Computed values

MgO (space group Fm-3m), B on Mg's site next to Sc on Mg's site, charge -1, Cs symmetry
functional: RPBE at r2SCAN's lattice
B-O bond distance at the defect site: 1.400 angstrom